r2SCAN meta-GGA predicts that Mg5ZnO6 (C2/m) (at 300 K) has a median MFP of heat-carrying phonons of 76 nm, a median group velocity v_g of the heat carriers of 5.3 km s⁻¹ and a τ_median of heat-conducting phonons of 12 ps.